| compound | system | functional | remark | result |
|---|---|---|---|---|
| OH-terminated α-cristobalite SiO2(101) with 4.9 OH nm⁻² as single silanols | reaction O-H* + Si(OMe)4 + MeNH2 → O-Si(OMe)3* + MeOH + MeNH2 (first ligand exchange), calculated in a cell of 1.63 square nanometers | transition-state theory on rev-vdW-DF2//r²SCAN+rVV10 | r2SCAN+rVV10 missed its lab check on barriers; the products lie above the transition state | base-10 log of the elementary-step rate constant, in s⁻¹, from the adsorbed initial state at 100 °C 6.9; base-10 log of the elementary-step rate constant, in s⁻¹, from the adsorbed initial state at 200 °C 8.0; base-10 log of the elementary-step rate constant, in s⁻¹, from the adsorbed initial state at 300 °C 8.6; base-10 log of the elementary-step rate constant, in s⁻¹, from the adsorbed initial state at 400 °C 9.1 |
| amorphous Al2O3 with 7.2 F per nm² | ligand transfer F* + Ga(NMe2)3 → NMe2* + GaF(NMe2)2, which hands NMe2 to a top Al atom (originally bonded to 2 O and 2 F), 1.11 nm² cell | transition-state theory on RPBE//r²SCAN+rVV10 | r2SCAN+rVV10 missed its lab check on barriers; a higher saddle may lie on the way; one patch of a glass that a learned potential made; the surface is metastable, as it has a lower form | log10 of the kinetic constant in s⁻¹ for the adsorbed molecule passing over the barrier at 150 °C -1.5; log10 of the kinetic constant in s⁻¹ for the adsorbed molecule passing over the barrier at 250 °C 0.9; log10 of the kinetic constant in s⁻¹ for the adsorbed molecule passing over the barrier at 350 °C 2.6 |
| Si2N2O (amorphous, surface groups per nm²: 1.7 NH2, 3.4 OH, 3.4 NH) | etch step (*NH)2(*O)Si(OH) + HF(g) → (*NH)2(*O)SiF + H2O(g) (HF replacing OH), at the Si atom initially bonded to two O (1.62, 1.66 Å) and two N (1.70, 1.73 Å), 1.62 Å bond cleaved, 1.18 nm² surface cell | transition-state theory on HSE06-D3(BJ)//r²SCAN+rVV10 | r2SCAN+rVV10 missed its lab check on barriers; its edge-sharing tetrahedra may be unusually reactive; one patch of a glass that a learned potential made; one site of one small amorphous model; the surface is metastable, as it has a lower form | log base 10 of the per-second reaction rate constant of the adsorbed species at 25 °C -14.3; log base 10 of the per-second reaction rate constant of the adsorbed species at 250 °C -2.8; log base 10 of the per-second reaction rate constant of the adsorbed species at 600 °C 3.3 |
| amorphous Si3N4 terminated with 4.3 F atoms and 4.3 NH groups per nm² | etch step (*N)3SiF + HF(g) + HF(g) → (*N)2SiF2 + *NH + HF(g) (HF breaking the Si-N back bond, with a second HF as the proton's relay), fourfold-coordinated Si, initially 1.58 Å from F and 1.73/1.77/1.80 Å from its N neighbors, 1.80 Å bond dissociates, 1.16 nm² simulation cell | transition-state theory on rev-vdW-DF2//r²SCAN+rVV10 | r2SCAN+rVV10 missed its lab check on barriers; a lower path may exist; its edge-sharing tetrahedra may be unusually reactive; one patch of a glass that a learned potential made; one site of one small amorphous model; the surface is metastable, as it has a lower form | log base 10 of the per-second reaction rate constant of the adsorbed species at 25 °C -11.0; log base 10 of the per-second reaction rate constant of the adsorbed species at 250 °C -1.5; log base 10 of the per-second reaction rate constant of the adsorbed species at 600 °C 3.6 |
| α-AlF3(01-12) plus one AlF3 unit | ligand transfer F* + AlCl(CH3)2 → Cl* + AlF(CH3)2, which hands Cl to the added Al atom (originally bonded to 5 F), simulation cell with a 1.92 nm² cross-section parallel to the surface | transition-state theory on ωB97M-V//r²SCAN+rVV10 | r2SCAN+rVV10 missed its lab check on barriers; a higher saddle may lie on the way; a more strongly bound state lies off this path; the barrier may be largely the molecule's release from another site; the products lie above the transition state | log10 of the kinetic constant in s⁻¹ for the adsorbed molecule passing over the barrier at 150 °C -7.5; log10 of the kinetic constant in s⁻¹ for the adsorbed molecule passing over the barrier at 250 °C -3.4; log10 of the kinetic constant in s⁻¹ for the adsorbed molecule passing over the barrier at 350 °C -0.5 |
| otherwise clean 2×1 Si0.5Ge0.5(001) | reaction Cl* + H* → HCl(g) (recombinative desorption) at the two atoms of one dimer (Si-Cl and Si-H), cell cross-section 2.46 nm² parallel to the surface | transition-state theory on r²SCAN+rVV10 | this method missed its lab check on barriers; a lower path may exist; one random arrangement of the alloy; the saddle may be that of another motion | log10 k (k in s⁻¹) at 400 °C -6.4; log10 k (k in s⁻¹) at 600 °C -1.5; log10 k (k in s⁻¹) at 800 °C 1.6; log10 k (k in s⁻¹) at 1000 °C 3.7 |
| otherwise saturated H/Si(110) surface | reaction GeCl3* + H* → GeCl2* + HCl(g) (elimination from an adsorbed fragment; the group's Cl leaves with the other site's H) at two bonded surface atoms (Si-GeCl3 and Si-H), calculated in a cell of 1.25 square nanometers | transition-state theory on HSE06-D3(BJ)//r²SCAN+rVV10 | not checked against measurements; the saddle may be that of another motion | log₁₀ k at 400 °C (barrier crossing, k in s⁻¹) -3.2; log₁₀ k at 600 °C (barrier crossing, k in s⁻¹) 0.9; log₁₀ k at 800 °C (barrier crossing, k in s⁻¹) 3.4; log₁₀ k at 1000 °C (barrier crossing, k in s⁻¹) 5.1 |
| H-Ge(110) surface with each top Ge atom singly terminated | etch step (*Ge)(*GeH)GeCl2 → the surface without it + GeCl2(g) (GeCl2 leaving; once the site has reacted with 1 HCl), computational cell spanning 1.36 nm² in the surface plane | transition-state theory on HSE06-D3(BJ)//r²SCAN+rVV10 | r2SCAN+rVV10 missed its lab check on barriers | log₁₀ k at 25 °C (barrier crossing, k in s⁻¹) -6.2; log₁₀ k at 250 °C (barrier crossing, k in s⁻¹) 2.6; log₁₀ k at 600 °C (barrier crossing, k in s⁻¹) 7.2 |
| clean (001) surface of germanium with 2×1 periodicity | reaction PH3(g) → PH2* + H* (dissociative adsorption; PH2 goes to the B atom and H to the Ge atom) at the two atoms of one dimer (bare Ge and bare B), cell cross-section 2.56 nm² parallel to the surface | transition-state theory on HSE06-D3(BJ)//r²SCAN+rVV10 | r2SCAN+rVV10 missed its lab check on barriers | log10[k(300 °C)/s⁻¹], starting from the adsorbed state 5.2; log10[k(400 °C)/s⁻¹], starting from the adsorbed state 6.3; log10[k(500 °C)/s⁻¹], starting from the adsorbed state 7.2 |
| bare TiN film surface, (100) orientation | reaction AlMe2Cl → AlMeCl* + Me* (dissociative adsorption), cell cross-section 1.16 nm² parallel to the surface | transition-state theory on rev-vdW-DF2//r²SCAN+rVV10 | r2SCAN+rVV10 missed its lab check on barriers; its electronic state is in doubt | log10[k(100 °C)/s⁻¹], starting from the adsorbed state -11.1; log10[k(200 °C)/s⁻¹], starting from the adsorbed state -6.0; log10[k(300 °C)/s⁻¹], starting from the adsorbed state -2.6; log10[k(400 °C)/s⁻¹], starting from the adsorbed state -0.3 |
| RuAl(110) at a terrace Br density of 1.0 per nm² | etch step *RuBr + *Br → RuBr2(g) (the Ru is an adatom, and takes Br from the terrace), simulation cell with a 1.00 nm² cross-section parallel to the surface | transition-state theory on r²SCAN+rVV10 | not checked against measurements; a higher saddle may lie on the way; r2SCAN+rVV10's magnetism here may be an artefact; the products lie above the transition state | log10 k for crossing the barrier at 25 °C (k in s⁻¹) 2.4; log10 k for crossing the barrier at 250 °C (k in s⁻¹) 6.6; log10 k for crossing the barrier at 600 °C (k in s⁻¹) 8.9 |
| H-covered AlN(0001) with a 2×2 N-adatom reconstruction | reaction CH3(g) + H* → CH4(g) (abstraction by a radical) at a surface N adatom, cell cross-section 1.00 nm² parallel to the surface | transition-state theory on ωB97M-V//r²SCAN+rVV10 | r2SCAN+rVV10 missed its lab check on barriers; a higher saddle may lie on the way; an electron probably moves on adsorption; the barrier may be largely the molecule's release from another site; the surface has already gained unpaired spins | log10[k(1100 °C)/s⁻¹], starting from the adsorbed state 8.7; log10[k(1350 °C)/s⁻¹], starting from the adsorbed state 9.5; log10[k(1600 °C)/s⁻¹], starting from the adsorbed state 10.0 |
| a-HfO2 surface, F surface density 6.7 nm⁻² | ligand transfer F* + SiCl(CH3)3 → Cl* + SiF(CH3)3, which hands Cl to a top Hf atom (originally bonded to 5 F and 1 O), simulation cell with a 1.19 nm² cross-section parallel to the surface | transition-state theory on HSE06-D3(BJ)//r²SCAN+rVV10 | r2SCAN+rVV10 missed its lab check on barriers; one patch of a glass that a learned potential made; the barrier may be largely the molecule's release from another site; the surface is metastable, as it has a lower form | log10 of the kinetic constant in s⁻¹ for the adsorbed molecule passing over the barrier at 150 °C -0.9; log10 of the kinetic constant in s⁻¹ for the adsorbed molecule passing over the barrier at 250 °C 1.6; log10 of the kinetic constant in s⁻¹ for the adsorbed molecule passing over the barrier at 350 °C 3.3 |
| GaN(0001), with three F for every four top Ga atoms | ligand transfer F* + AlCl(CH3)2 → CH3* + AlFCl(CH3), which hands CH3 to a top Ga atom (originally bonded to 3 N and 3 F), 1.40 nm² cell | transition-state theory on RPBE//r²SCAN+rVV10 | r2SCAN+rVV10 missed its lab check on barriers; a barrierless path may exist; a bond has opened before the start, over an unknown barrier; other bonds change too; the polar slab has an unscreened field; the products lie above the transition state | log10 of the kinetic constant in s⁻¹ for the adsorbed molecule passing over the barrier at 150 °C 9.2; log10 of the kinetic constant in s⁻¹ for the adsorbed molecule passing over the barrier at 250 °C 9.8; log10 of the kinetic constant in s⁻¹ for the adsorbed molecule passing over the barrier at 350 °C 10.3 |
| otherwise clean GaSb(110) surface | reaction In(CH3)2* → InCH3* + CH3* (decomposition of an adsorbed fragment; the group's CH3 moves to a surface Ga atom that is three or more bonds from its site, and its In atom bonds to a surface Ga atom that is bonded to its site) at two bonded surface atoms (Ga-CH3 and Sb-In(CH3)2), cell cross-section 1.58 nm² parallel to the surface | transition-state theory on HSE06-D3(BJ)//r²SCAN+rVV10 | r2SCAN+rVV10 missed its lab check on barriers; its electronic state is in doubt; the surface rearranged as it relaxed | log10 k (k in s⁻¹) at 400 °C 1.5; log10 k (k in s⁻¹) at 550 °C 3.8; log10 k (k in s⁻¹) at 700 °C 5.3 |
| clean cation-polar (A) InP(111)-2×2 surface | reaction AsH2C(CH3)3(g) → AsHC(CH3)3* + H* (dissociative adsorption; AsHC(CH3)3 goes to the In atom and H to the P atom) at two bonded surface atoms (bare In and bare P), cell cross-section 1.80 nm² parallel to the surface | transition-state theory on ωB97M-V//r²SCAN+rVV10 | r2SCAN+rVV10 missed its lab check on barriers | log10[k(400 °C)/s⁻¹], starting from the adsorbed state 3.8; log10[k(550 °C)/s⁻¹], starting from the adsorbed state 5.4; log10[k(700 °C)/s⁻¹], starting from the adsorbed state 6.6 |